Simulation summary

La6GeP2Te3 [P-1], neutral La vacancy (next to 2 Ge, 1 P and 3 Te), 36-atom cell, from the pure elements by SG4 (remark: doubtful: it includes the strain energy of another functional's geometry) -> energy of formation 4.47 eV
RhCo3 [P63/mmc] by GGA-PBEsol -> density of electronic states g(E) within roughly 0.2 eV on either side of the Fermi level 1.139 states/eV per atom, DOS spin polarization near E_F -14.40 %, arithmetic mean of the Voigt and Reuss shear moduli 105.5 GPa, Young's modulus (Voigt–Reuss–Hill average) 273.6 GPa, elastic stiffness constant C11 352.2 GPa, elastic stiffness constant C12 175.9 GPa
(010) AsBa2GaSn surface [P21/m, monoclinic], 9.2 Å film by r2SCAN+SOC (remark: doubtful: it includes the strain energy of another functional's geometry) -> surface energy γ 0.70 J/m^2
TaVMoC2 [R3m], (11-20) surface, 4.5 Å film by HSE06 (remark: doubtful: it includes the strain energy of another functional's geometry) -> surface energy γ 3.24 J/m^2
Cl2H2KV [P4/mmm, tetragonal] by HSE06 (remark: doubtful: the run may have ended in a false, metastable or unconverged electronic or spin state) -> calculated VBM–CBM gap 0.00 eV
Rh2Ta [P63/mmc, hexagonal], neutral rhodium monovacancy (V_Rh) (11-fold site), 36-atom cell, Rh-rich by MACE-MPA-0 (machine-learned potential) -> energy of formation 1.44 eV
AgGaSc2 [Fm-3m, cubic], neutral silver-on-scandium antisite defect (Ag_Sc), 32-atom cell by r2SCAN+rVV10 -> density of electronic states g(E) within roughly 0.4 eV on either side of the Fermi level 0.660 states/eV per atom
BaInRh2 [P63/mmc, hexagonal] by r²SCAN -> average volume per atom 25.9 Å³ per atom
(100) CaCo2P2 surface [P4/nmm, tetragonal], 15.4 Å film by HISS (remark: doubtful: it includes the strain energy of another functional's geometry) -> surface energy γ 1.17 J/m^2
AsGaNa [C2/m, monoclinic], neutral gallium-on-arsenic antisite defect (Ga_As), 36-atom cell, from the pure elements by HSE06 (remark: doubtful: it includes the strain energy of another functional's geometry) -> energy of formation 2.33 eV
Mg2Pd8Pt3 [P-1, triclinic], neutral palladium monovacancy (V_Pd) (next to 2 Mg, 8 Pd and 2 Pt), 26-atom cell by HSE06 -> density of electronic states g(E) within roughly 0.4 eV on either side of the Fermi level 0.728 states/eV per atom
Ba2NiO6U [Fm-3m, cubic], neutral lithium interstitial defect (Li_i), 40-atom cell by MS0 -> total spin moment m_s of the cell 9 μ_B, maximum atom-resolved spin moment 1.647 μ_B
(110) CNZr4 surface [I41md, tetragonal], 5.4 Å film by GGA-PBEsol -> surface energy γ 2.41 J/m^2
Rh7W [Fm-3m, cubic], neutral tungsten-on-rhodium antisite defect (W_Rh) (next to 12 Rh), 32-atom cell by r2SCAN+rVV10 -> density of electronic states g(E) within roughly 0.4 eV on either side of the Fermi level 0.974 states/eV per atom
Al8AsGa2P4Sb5 [C2, monoclinic] by r²SCAN -> formation energy -0.39 eV/atom
CaAuCuGe2 [I-4m2], (100) surface, 10.6 Å film by r2SCAN+SOC -> work function Φ 4.16 eV